Simulation summary

| crystal | symmetry | method | result |
|---|---|---|---|
| Sn₂Nb₂O₇ | Fd-3m | r2SCAN | stiffness matrix element C11 250 GPa; stiffness matrix element C12 104 GPa; stiffness matrix element C44 95.5 GPa |
| SrGaBi | Pnma | r²SCAN+rVV10 | stiffness matrix element C44 11.5 GPa; stiffness matrix element C55 16.2 GPa; stiffness matrix element C66 32.3 GPa |
| LaB2O4F | Pbca | r2SCAN | stiffness matrix element C11 124 GPa; stiffness matrix element C12 42.4 GPa; stiffness matrix element C13 30.8 GPa; stiffness matrix element C22 171 GPa; stiffness matrix element C23 84.6 GPa; stiffness matrix element C33 185 GPa |
| Ba₂PtAu₂ | C2/m | r2SCAN | stiffness matrix element C44 18.8 GPa; stiffness matrix element C55 19.1 GPa; stiffness matrix element C66 16.9 GPa; stiffness matrix element C15 -6.8 GPa; stiffness matrix element C25 -6.9 GPa; stiffness matrix element C35 -6.3 GPa |
| Ca₃Ga₄Al₇ | C2/m | r2SCAN | stiffness matrix element C11 127 GPa; stiffness matrix element C12 32.5 GPa; stiffness matrix element C13 33.2 GPa; stiffness matrix element C22 115 GPa; stiffness matrix element C23 49.4 GPa; stiffness matrix element C33 108 GPa |
| Sc3Cu2Al4 | C2/m | r2SCAN | stiffness matrix element C11 175 GPa; stiffness matrix element C12 59.7 GPa; stiffness matrix element C13 42.5 GPa; stiffness matrix element C22 205 GPa; stiffness matrix element C23 51.8 GPa; stiffness matrix element C33 166 GPa |
| SrMn₃P₂ | C2/m | r2SCAN | stiffness matrix element C11 122 GPa; stiffness matrix element C12 33.2 GPa; stiffness matrix element C13 23.5 GPa; stiffness matrix element C22 113 GPa; stiffness matrix element C23 34.5 GPa; stiffness matrix element C33 87.0 GPa |
| SrMg2VF8 | Cmmm | r²SCAN+U | stiffness matrix element C11 196 GPa; stiffness matrix element C12 14.5 GPa; stiffness matrix element C13 87.7 GPa; stiffness matrix element C22 194 GPa; stiffness matrix element C23 30.8 GPa; stiffness matrix element C33 150 GPa |
| ScNiRhZn | F-43m | r2SCAN | stiffness matrix element C11 161 GPa; stiffness matrix element C12 149 GPa; stiffness matrix element C44 74.4 GPa |
| MgTi₅Co₆ | Immm | r2SCAN | stiffness matrix element C44 93.2 GPa; stiffness matrix element C55 88.8 GPa; stiffness matrix element C66 94.4 GPa |
| V₅Sb₄ | I4/m | r2SCAN | stiffness matrix element C16 3.9 GPa |
| C₆H₂₄B₂CrN₂ | C2/c | r²SCAN+rVV10 | stiffness matrix element C11 22.9 GPa; stiffness matrix element C12 7.0 GPa; stiffness matrix element C13 3.2 GPa; stiffness matrix element C22 21.7 GPa; stiffness matrix element C23 8.2 GPa; stiffness matrix element C33 18.5 GPa |